- gaseous [(CuH)2]⁻, doublet, anion of: copper monohydride dimer: ωB97X-D3(BJ) zero-point energy correction 0.333 eV
- gaseous GaH2(SiMe3), name: dihydrido(trimethylsilyl)gallium: binary-encounter-Bethe (BEB) theory on Hartree-Fock orbitals with an ωB97M-V threshold (remark: not checked against measurements) Maxwell-averaged electron ionisation rate coefficient ⟨σv⟩ at T_e = 2 eV 4.8e-16 m³/s, Maxwell-averaged electron ionisation rate coefficient ⟨σv⟩ at T_e = 3 eV 3.6e-15 m³/s, Maxwell-averaged electron ionisation rate coefficient ⟨σv⟩ at T_e = 5 eV 2.3e-14 m³/s, Maxwell-averaged electron ionisation rate coefficient ⟨σv⟩ at T_e = 10 eV 1.2e-13 m³/s
- regular Ga-O bond near the a-HfO2/a-InGa3Zn2O8 interface, 1.6 Å into the amorphous InGa3Zn2O8 from interface 2, total charge 0, reaction: among the atoms of Ga-O + H2, a step that breaks Ga-O, In-O, In-O, Hf-O, Hf-H and H-H and forms In-H, O-Hf and O-H: r2SCAN meta-GGA (remark: one path at one site in one model; the reactants have a lower arrangement; not checked against measurements) initial-state energy, E_IS, with the lone neutral site and H2 in the gas phase as the energy zero 0.85 eV
- amorphous Ta2O5 with 4.7×10¹⁴ OH/cm², reaction O-[C5H13O2Si]* + Hf(NMe2)4 → O-Hf(NMe2)3* + [C5H13O2Si]NMe2 (Hf(NMe2)4 = tetrakis(dimethylamido)hafnium) at a full inhibitor layer of trimethoxy(propyl)silane (bound by Si(nPr)(OMe)3 + H* → SiC5H13O2* + CH4O; 1.6 per nm²), 1.27 nm² slab cell, gas phase at 10 Pa: transition-state theory on optB88-vdW//r2SCAN+rVV10 (remark: not checked against measurements; an unconfirmed saddle; one patch of a glass that a learned potential made; other bonds change too; the separated products may be too high; the slab has a lower form; with estimated vibrations) base-10 logarithm of the per-site net rate in s⁻¹ at 150 °C, assuming no competing reactions -17.9, base-10 logarithm of the per-site net rate in s⁻¹ at 250 °C, assuming no competing reactions -15.8, base-10 logarithm of the per-site net rate in s⁻¹ at 350 °C, assuming no competing reactions -14.3